Task: estimate the HSE06 on r2SCAN geometries result for a Ga atom (bonded to 4 O; 3.21 Å from the defect) at interstitial H (charge +1; as a hydroxyl; nearest metals Ga at 2.4 Å, In at 2.6 Å, Zn at 2.8 Å, Ga at 3.2 Å and Zn at 3.3 Å) in InGaZnO4 (amorphous, low density, 4.75 g/cm³) (remark: such values missed their lab check; a learned potential made the glass).
Answer: quadrupole coupling C_Q of ⁷¹Ga -18.4 MHz